Computed values

formula  case  functional  remark  log10 of the Eyring rate per bond in s⁻¹ (80 °C, in pure water)  log10 of the Eyring rate per bond in s⁻¹ (160 °C, in pure water)
aqueous-phase hydrolysis of the Si-N linkage by water in the Si(CH₃)(OH)₂-NHSiH₃ cluster representing SiCN  associative route in pure H₂O, 3 explicit waters in addition to the reactants  DLPNO-CCSD(T)/CBS//B3LYP-D4 plus ωB97M-V/SMD solvation  this method missed its lab check; the change with temperature is unreliable; ωB97M-V's Si-N barriers are far below those from measured etch rates  -4.9  -3.4